Simulation summary

Compound & Space group & System & Functional & Remark & Result \\
\hline
PdO + F channel of gas-phase PdOF dissociation & - & - & r2SCAN-D4//ωB97X-D3(BJ) & not checked against measurements & bond dissociation energy at 0 K 4.24 eV \\
wurtzite gallium nitride & - & antimony substitutional on nitrogen (Sb$_{N}$), net spin 2 μB at charge +2 and 1 μB at charge +1 & r²SCAN & the spin is unsure; from an extrapolated curve; such barriers missed their lab check, and real ones can be far lower & classical electron capture barrier at charge +2 from the configuration coordinate diagram 1.73 eV \\
a-SiO$_2$ (4.1 OH/nm²) & - & (2,4-dimethylpentadienyl)(ethylcyclopentadienyl)ruthenium adsorbed on a full inhibitor layer of (dimethylamino)trimethylsilane (bound by SiMe3(NMe2) + H* → SiC3H9* + C2H7N; 2.8 per nm²), less one molecule per cell,, 1.45 nm² cell & r2SCAN+rVV10 & one patch of a glass that a learned potential made; the slab has a lower form & d$_{min}$(Ru_molecule–H_inhibitor) 3.07 Å; vertical position of the precursor's Ru atom relative to the topmost non-hydrogen atom of the unperturbed layer, positive above 1.3 Å; net Bader charge on the adsorbed molecule 0.01 e \\
RP-type layered perovskite Ba$_2$HfO$_4$ & - & stress-free, space group I4/mmm, the ideal Ruddlesden-Popper cell's axes a ≤ b & PBEsol on r2SCAN+rVV10 geometries & not checked against measurements & average BEC of O along a -2.71 e; average Born effective charge of O along the b axis -2.71 e; mean Born effective charge Z*$_{cc}$ of O -2.75 e \\
excess Pb atom dissolved in porous OSG (SiCOH) at two methyl groups per three Si & - & charge 0, mean over cells' lowest sites & r²SCAN & not checked against measurements; the glass is a bond-switching model & insertion energy relative to bulk Pb 2.26 eV; dissolution energy with respect to a free Pb atom -0.55 eV \\
Pca2₁ ZrO$_2$ with Gd on 12.5% and Nb on 12.5% of the cation sites & - & stress-free, one quasi-random Zr24Gd4Nb4O64 cell, uniform polarization reversal with the polar and spacer layers swapping roles & GGA-PBEsol & the same calculation in r2SCAN+rVV10 missed its lab check; real films switch at far lower fields & intrinsic coercive field from the maximum slope of the switching path, forward 6.0 MV/cm; intrinsic coercive field from the maximum slope of the switching path, backward 8.3 MV/cm \\
one adsorbed Ag atom on an Pd(111) substrate & - & - & GGA-PBEsol & the same calculation in r2SCAN+rVV10 missed its lab check on metal adatoms & adatom adsorption energy, E$_{ads}$ = E(slab+atom) − E(slab) − E(atom) -2.724 eV \\
c-silicon & - & carbon substitutional paired with a gallium substitutional (C$_{Si}$–Ga$_{Si}$), in its lowest form at each charge & DD-r2SCAN & - & lowest principal value of the defect elastic dipole, q = -1, Fermi energy at the valence-band maximum (expansion positive) -13.7 eV; second-largest principal value of the elastic dipole tensor P$_{ij}$ at q = -1 with the Fermi level at the valence band edge (positive sign for expansion) -13.7 eV; largest elastic dipole eigenvalue at charge -1, Fermi energy at the valence-band maximum (positive if the lattice expands) -12.5 eV \\
monoclinic HfO2 & P21/c & Cu on Hf's site, charge -1, spin 1, about C1 symmetry, nucleus: Hf with 7 O at 2.03 to 2.26 Å, 3.79 Å from the atom with the most spin & DD-PBE0 on HSE06 geometries & hardly checked against measurements for such a metal; the ground state is unsure; the isotropic part lacks core polarization & ¹⁷⁷Hf Fermi contact hyperfine interaction 13.9 MHz; ¹⁷⁷Hf dipolar HFC A$_{dip}$ (A∥ = A$_{iso}$ + 2A_dip) 1.38 MHz \\
RhH(PF$_3$)$_4$* + H* → Rh(PF$_3$)$_4$* + H$_2$* step on the (110) surface of RhAl with mixed Al/Rh termination & - & - & harmonic transition-state theory on optB88-vdW//rev-vdW-DF2 & the same calculation in rev-vdW-DF2 missed its lab check on barriers; the barrier may be too low, as DFT didn't follow the whole path & log10 k$_{fwd}$ (s⁻¹ per site, unit coverages) at 200 °C 6.9; log10 k$_{fwd}$ (s⁻¹ per site, unit coverages) at 300 °C 8.1; log10 k$_{fwd}$ (s⁻¹ per site, unit coverages) at 400 °C 8.9; log10 of the reverse rate coefficient in s⁻¹ per surface site at 300 °C, for unit coverages of the reacting species 1.7 \\
interstitial oxygen near the interface between amorphous Al$_2$O$_3$ and the underlying amorphous InGaZnO$_4$ & - & 5.3 Å into the amorphous InGaZnO4 from interface 2, bonded to 1 Ga + 1 O + 1 Zn at charge +2, bonded to 1 Ga + 2 In at charge -2 & r²SCAN & one site in one model; a metastable level in HSE06; the glass itself may hold the carrier; not converged with the cell's size; its depth differs with its charge; the same calculation in HSE06 missed its lab check & (-1/-2) charge transition level above the a-InGaZnO$_4$ VBM 0.70 eV \\
an O vacancy near the interface of amorphous SiO2 on amorphous InGaZnO4 (model 2) & - & 3.0 Å into the amorphous SiO2 from interface 2, at a site bonded to 2 Si & HSE & one site in one model; this method missed its lab check & isotropic part of the 29Si hyperfine tensor at the atom with the largest spin, charge state +1 -1099.5 MHz \\
amorphous In-Ga-Zn oxide (In:Ga:Zn = 2:1:2) & - & Zn atom (neighbours O at 1.98, 2.01, 2.06 and 2.11 Å; nearest metal In at 2.97 Å; 2.02 Å from the defect) at an O vacancy (charge +1; the missing O was bonded to 2 Ga and 1 Zn; nearest metals Ga at 1.7 Å, Zn at 2.0 Å, Ga at 2.3 Å, Zn at 3.0 Å and In at 3.1 Å) & LAK on r2SCAN geometries & not checked against measurements; a learned potential made the glass; it may ionize in a larger cell; the isotropic part lacks core polarization; this form is never the stable one in HSE06 & Fermi contact term a$_{iso}$ for ⁶⁷Zn 15.8 MHz; zinc-67 principal hyperfine parameter A of smallest magnitude 11.6 MHz; zinc-67 principal hyperfine parameter A of intermediate magnitude 13.0 MHz; largest-magnitude ⁶⁷Zn A-tensor principal component 22.8 MHz \\
LaF3(0001) & - & ligand transfer F* + Si(CH3)4 → CH3* + SiF(CH3)3, which hands CH3 to a top La atom (originally bonded to 9 F), 1.33 nm² cell & RPBE//r2SCAN+rVV10 & r2SCAN+rVV10 missed its lab check on barriers & intrinsic activation energy (relative to the adsorbed reactant) 2.39 eV; energy of the transition state relative to the isolated reactants 2.98 eV \\
amorphous In-Ga-Zn-O (In:Ga:Zn = 4:1:1) & - & O atom (bonded to 3 In and 1 Ga at 1.94 to 2.25 Å), defect-free, quenched sample 1 & HSE06 on r2SCAN geometries & such values missed their lab check; a learned potential made the glass & ¹⁷O QCC (C_Q) 1.73 MHz \\
HF-adsorbed anatase TiO$_2$(101) (5.2 HF/nm², initially bare) & - & 1.16 nm² cell & r2SCAN+rVV10 & from a provisional projection & baseline mean ICOHP per surviving O–Ti back bond, prior to modification, surface O that goes on to bond 1 added H -5.92 eV; mean ICOHP per intact O–Ti back bond in the modified surface, surface O carrying 1 added H -3.72 eV \\
dissociative electron attachment to gas-phase SiH$_2$I yielding SiHI⁻ + H & - & - & r2SCAN-D4//ωB97X-D3(BJ) & not checked against measurements & thermochemical threshold E$_{th}$(0 K) 1.04 eV \\
regular zinc-oxygen bond near the interface of amorphous HfO$_2$ on amorphous In$_3$GaZn$_2$O$_8$ & - & 0.9 Å into the amorphous HfO2 from interface 1, total charge 0, reaction: among the atoms of Zn-O + HF, a step that breaks O-H and Hf-O and forms Zn-O, O-Hf and O-H & HISS & one path at one site in one model; not checked against measurements & reaction energy, ΔE -0.63 eV \\
antipolar orthorhombic (Pbca) ZrO2 with Y on 12.5% of the cation sites and compensating vacancies on 3.12% of the O sites, with the dopants filling adjacent cation planes in turn, normal to the polar phase's b axis & - & stress-free, Zr28Y4O62 cell & r²SCAN & - & short lattice constant of the pseudocubic cell 5.102 Å; intermediate pseudocubic lattice constant 5.144 Å; longest cell edge in the pseudocubic setting 5.265 Å \\
amorphous Si$_3$N$_4$ with 4.3 NH$_2$ and 4.3 NH per 100 Å² of surface & - & reaction N-H* + MoCl5 → N-MoCl4* + HCl at a full inhibitor layer of benzotriazole (bound by benzotriazole + NH2* → C6H4N3* + NH3; 3.4 per nm²), 1.16 nm² cell & rev-vdW-DF2//r2SCAN+rVV10 & not checked against measurements; its edge-sharing tetrahedra may be unusually reactive; one patch of a glass that a learned potential made; other bonds change too; the by-product is still bonded; the slab has a lower form & ΔE$_{rxn}$ from separated reactants to the byproduct-bound intermediate 0.58 eV \\
zinc-blende gallium phosphide & - & gallium-site vacancy paired with a phosphorus-site vacancy (V$_{Ga}$–V$_{P}$), charge -3, spin 1/2, about Cs symmetry, nucleus: P with 4 Ga at 2.34 to 2.42 Å, 5.77 Å from the atom with the most spin, mean of 2 alike & DD-PBE0 on HSE06 geometries & - & spin density integrated over the atom's Voronoi cell 0.034 electrons \\
gas-phase dissociative electron attachment e⁻ + IrMe3 → IrMe2⁻ + CH3 & - & - & B2GP-PLYP-D3(BJ)//ωB97X-D3(BJ) & not checked against measurements; a ground state's spin is unsure & thermochemical threshold E$_{th}$(0 K) 1.57 eV \\
rocksalt-structured GaN with 16.7% of its cation sites taken by Mg and 16.7% by Hf & - & stress-free, one quasi-random Ga32Mg8Hf8N48 cell & LDA & not checked against measurements & a lattice parameter 4.270 Å \\
a-InGaZnO$_4$ with 6.9 OH/nm² & - & reaction O-H* + O-AlEt2* → (O)2AlEt* + C2H6 (later ligand exchange; following O-H* + AlEt3 → O-AlEt2* + C2H6; the grafted Al is bonded to one O and one OH of the surface), 1.16 nm² cell & rev-vdW-DF2//r2SCAN+rVV10 & not checked against measurements; one patch of a glass that a learned potential made; other bonds change too & net reaction energy to the desorbed, separated products 0.88 eV \\